DFT results

DFT (r2SCAN) gives the scandium vanadium gallium nitride Sc2VGaN (P4/mmm, no. 123) a volume-normalized absorption cross section of a small nanosphere in water (400–700 nm) of 13 μm²/μm³ and a volume-normalized absorption cross section of a small nanosphere in water (700–1350 nm) of 5.0 μm²/μm³. r²SCAN+rVV10 predicts that the strontium niobium phosphide SrNbP (P4/nmm, no. 129) has a volume-normalized absorption cross section of a small nanosphere in water (400–700 nm) of 14 μm²/μm³ and a volume-normalized absorption cross section of a small nanosphere in water (700–1350 nm) of 9.1 μm²/μm³. DFT (r2SCAN) predicts that B2La5N6 (C2/m, no. 12) has a volume-normalized absorption cross section of a small nanosphere in water (400–700 nm) of 7.5 μm²/μm³ and a volume-normalized absorption cross section of a small nanosphere in water (700–1350 nm) of 5.1 μm²/μm³. r²SCAN+rVV10 predicts that the Ba-Al-Bi compound Ba2AlBi2 (Ibam, no. 72) has a volume-normalized absorption cross section of a small nanosphere in water (400–700 nm) of 11 μm²/μm³ and a volume-normalized absorption cross section of a small nanosphere in water (700–1350 nm) of 5.4 μm²/μm³. DFT (r2SCAN) predicts that the Sr-Au-In compound Sr2Au6In (P-3m1, no. 164) has a volume-normalized absorption cross section of a small nanosphere in water (400–700 nm) of 26 μm²/μm³ and a volume-normalized absorption cross section of a small nanosphere in water (700–1350 nm) of 4.5 μm²/μm³. DFT (r2SCAN) predicts that the Ca-La-Pt-Cu compound CaLaPtCu (Amm2, no. 38) has a volume-normalized absorption cross section of a small nanosphere in water (400–700 nm) of 22 μm²/μm³ and a volume-normalized absorption cross section of a small nanosphere in water (700–1350 nm) of 7.5 μm²/μm³. DFT (r2SCAN) gives the erbium silver silicide ErAgSi (P-62m, no. 189) a volume-normalized absorption cross section of a small nanosphere in water (400–700 nm) of 11 μm²/μm³ and a volume-normalized absorption cross section of a small nanosphere in water (700–1350 nm) of 4.0 μm²/μm³. r²SCAN+rVV10 predicts that the barium gold bismuth oxide Ba5AuBi2O (P4/mmm, no. 123) has a volume-normalized absorption cross section of a small nanosphere in water (400–700 nm) of 14 μm²/μm³ and a volume-normalized absorption cross section of a small nanosphere in water (700–1350 nm) of 3.8 μm²/μm³. DFT (r2SCAN) gives CaSn3 (Pm-3m) a volume-normalized absorption cross section of a small nanosphere in water (400–700 nm) of 8.8 μm²/μm³ and a volume-normalized absorption cross section of a small nanosphere in water (700–1350 nm) of 1.7 μm²/μm³. DFT (r2SCAN) gives the La-Ce-Ru-Sn compound LaCeRu2Sn2 (Cm, no. 8) a volume-normalized absorption cross section of a small nanosphere in water (400–700 nm) of 14 μm²/μm³ and a volume-normalized absorption cross section of a small nanosphere in water (700–1350 nm) of 4.8 μm²/μm³. DFT (r2SCAN) gives the palladium iridium sulfide PdIr5S8 (F-43m, no. 216) a volume-normalized absorption cross section of a small nanosphere in water (400–700 nm) of 11 μm²/μm³ and a volume-normalized absorption cross section of a small nanosphere in water (700–1350 nm) of 12 μm²/μm³. DFT (r2SCAN) predicts that the Y-Au-Ga compound YAuGa (P63/mmc, no. 194) has a volume-normalized absorption cross section of a small nanosphere in water (400–700 nm) of 24 μm²/μm³ and a volume-normalized absorption cross section of a small nanosphere in water (700–1350 nm) of 6.7 μm²/μm³. DFT (r2SCAN) gives the Ca-La-In compound CaLa2In3 (P-3m1, no. 164) a volume-normalized absorption cross section of a small nanosphere in water (400–700 nm) of 19 μm²/μm³ and a volume-normalized absorption cross section of a small nanosphere in water (700–1350 nm) of 4.7 μm²/μm³. DFT (r2SCAN) gives TiPd5Cu4 (P4/mmm) a volume-normalized absorption cross section of a small nanosphere in water (400–700 nm) of 16 μm²/μm³ and a volume-normalized absorption cross section of a small nanosphere in water (700–1350 nm) of 3.9 μm²/μm³. DFT (r2SCAN) gives HfPd2Ga2 (Pmmn) a volume-normalized absorption cross section of a small nanosphere in water (400–700 nm) of 18 μm²/μm³ and a volume-normalized absorption cross section of a small nanosphere in water (700–1350 nm) of 5.5 μm²/μm³. DFT (r2SCAN) gives the strontium indium germanide Sr2InGe (Amm2, no. 38) a volume-normalized absorption cross section of a small nanosphere in water (400–700 nm) of 15 μm²/μm³ and a volume-normalized absorption cross section of a small nanosphere in water (700–1350 nm) of 5.7 μm²/μm³.